Computed values

reaction Ta((CH3)3CN)(HN(CH3)2)(N(CH3)2)2(NH2)* → Ta((CH3)3CN)(N(CH3)2)2(NH2)* + HN(CH3)2* on N-terminated ε-TaN(10-11) by rev-vdW-DF2 (remark: the barrier may be too low, as DFT didn't follow the whole path) -> Ta-N distance in the transition state (breaking bond) 2.90 Å, magnitude of the transition state's imaginary frequency (rigid slab) 28 cm-1, net Bader charge on the adsorbate in the transition state -0.49 e, zero-point correction to the forward barrier -0.02 eV